Calculated properties

We ran r²SCAN on Al1 F6 Ir1 (space group R-3, #148) and found that its electron effective mass is 3.80 m_0.
When Hf2 La1 Nb1 O8 (space group I-4, #82) is calculated with HSE06, the density ρ is 8.036 g cm⁻³, the average nearest-neighbor distance ⟨d_NN⟩ is 1.998 angstrom, the cell parameter a is 5.263 angstrom, the cell parameter along the c axis is 10.70 angstrom and the average La-site bond length (4 nearest neighbors) is 2.410 angstrom.
We ran HSE06 on AlNbO4 (space group F-43m) (on the lattice of AlVO4) and found that its average nearest-neighbor distance ⟨d_NN⟩ is 1.680 angstrom and its average Nb-site bond length (4 nearest neighbors) is 1.772 angstrom.
We ran PBEsol on Ir3 V1 (space group P63/mmc, #194) and found that its E_f is -0.51 eV per atom.
When Cu4 Ru1 Ta1 (space group F-43m, #216) is calculated with PBEsol, the mean density of states in a window of roughly ±0.2 eV centred on E_F is 0.633 states/eV per atom, the isotropic shear modulus μ (Hill approximation) is 86.91 GPa, the isotropic Young's modulus in the Voigt–Reuss–Hill (VRH) scheme is 231.1 GPa, the c11 is 370.0 GPa, the c12 is 154.4 GPa and the c44 is 75.21 GPa.
When Nb3Rh (space group Pm-3n) (-2% biaxial strain in the (111) plane) is calculated with MS1, the mean density of states in a window of roughly ±0.2 eV centred on E_F is 0.700 states/eV per atom, the strain energy is 13.35 meV atom⁻¹ and the average in-plane normal stress (+ tensile, − compressive) is -6.228 GPa.
We ran r²SCAN on B1 Ni1 Ti1 (space group Cmcm, #63) and found that its EPC constant λ is 0.336 and its electronic mean free path at T = 300 K is 6.329 nm.
When CSi3 (space group P3m1) is calculated with WC, the atomic volume is 14.8 Å3/atom.
When ilmenite MgSnO3 is calculated with HSEsol, the calculated bandgap energy is 4.41 eV. Experimentally, MgSnO3 (phase not stated) has an optical gap of 3.38 eV (film, direct allowed, spray-deposited from 1:1 Mg:Sn solution, annealed at 500 C, Tauc plot).
When ordered Cd0.8Mg0.2S0.8Se0.2 (space group R3m, #160) (under biaxial strain of +1.6% in the (11-20) plane) is calculated with PBEsol+D3, the strain energy is 3.453 meV atom⁻¹ and the average in-plane normal stress (+ tensile, − compressive) is 1.454 GPa.
When Sr2Au3Ge (space group R-3m) (+0.75% biaxial strain in the (0001) plane) is calculated with PBEsol, the mean density of states in a window of roughly ±0.2 eV centred on E_F is 0.403 states/eV per atom, the strain energy is 1.118 meV atom⁻¹ and the average in-plane normal stress (+ tensile, − compressive) is 0.943 GPa.
When ordered Cs0.2K0.8H (space group C2/m, #12) (under biaxial strain of -1.5% in the (001) plane, other dimensions fixed) is calculated with HSE06, the calculated minimum direct band gap is 3.982 eV.
When VTa2Nb2 (space group P-1) is calculated with optPBE-vdW, the atomic volume is 17.4 Å3/atom.
When Hf2 S2 Se1 Te3 Zr1 (space group Cm, #8) is calculated with rMS-RPBEl (remark: doubtful: it includes the strain energy of another functional's geometry), the E_f is -1.14 eV per atom.
We ran HSE06+D3(BJ) on Mo1 Nb1 S1 Se3 (space group P3m1, #156) and found that its E_f is -0.93 eV per atom.
When F6 Rb1 Ta1 (space group Fm-3m, #225) is calculated with MN12-L, the calculated bandgap energy is 7.60 eV.